formula; symmetry; theory; result
Pt-Au compound Pt2Au; I4/mmm, #139; DFT-r2SCAN; "mean Bader charge (Pt) -0.02 e; mean Bader charge (Au) 0.04 e"
silver copper iron fluoride (AgCuFeF6); C2/c, #15; r2SCAN+U; "mean Bader charge (Ag) 0.86 e; mean Bader charge (Cu) 1.45 e; mean Bader charge (Fe) 2.12 e; mean Bader charge (F) -0.74 e"
Sr-Pd-In compound Sr2PdIn; R3m, #160; r2SCAN+rVV10; "mean Bader charge (Sr) 1.06 e; mean Bader charge (Pd) -1.40 e; mean Bader charge (In) -0.72 e"
Cs3PuSb2Te6; C2/m, #12; r2SCAN+rVV10; "mean Bader charge (Cs) 0.75 e; mean Bader charge (Pu) 1.61 e; mean Bader charge (Sb) 0.74 e; mean Bader charge (Te) -0.89 e"
EuScIn6; P4/mmm; DFT-r2SCAN; "mean Bader charge (Eu) 1.12 e; mean Bader charge (Sc) 1.38 e; mean Bader charge (In) -0.42 e"
Sc-Au-Ga compound Sc2AuGa3; Pmm2, #25; DFT-r2SCAN; "mean Bader charge (Sc) 1.51 e; mean Bader charge (Au) -1.38 e; mean Bader charge (Ga) -0.55 e"
strontium rhodium germanide (SrRhGe); P213, #198; DFT-r2SCAN; "mean Bader charge (Sr) 1.39 e; mean Bader charge (Rh) -1.10 e; mean Bader charge (Ge) -0.29 e"
NiSeO4·H2O; C2/c; r2SCAN+U; "mean Bader charge (Ni) 1.43 e; mean Bader charge (H) 0.65 e; mean Bader charge (Se) 3.00 e; mean Bader charge (O) -1.15 e"
sodium gold neptunium oxide (Na2AuNpO6); C2/m, #12; DFT-r2SCAN; "mean Bader charge (Na) 0.89 e; mean Bader charge (Au) 1.23 e; mean Bader charge (Np) 2.94 e; mean Bader charge (O) -0.99 e"
Zr5TiIn6; Immm; DFT-r2SCAN; "mean Bader charge (Zr) 0.87 e; mean Bader charge (Ti) 0.84 e; mean Bader charge (In) -0.87 e"
KHC3O2; P21/c; DFT-r2SCAN; "mean Bader charge (K) 0.88 e; mean Bader charge (H) 0.04 e; mean Bader charge (C) 0.53 e; mean Bader charge (O) -1.25 e"
Sr-Mg-Al-Sn compound SrMgAl2Sn; Imm2, #44; DFT-r2SCAN; "mean Bader charge (Sr) 1.37 e; mean Bader charge (Mg) 1.45 e; mean Bader charge (Al) -0.37 e; mean Bader charge (Sn) -2.09 e"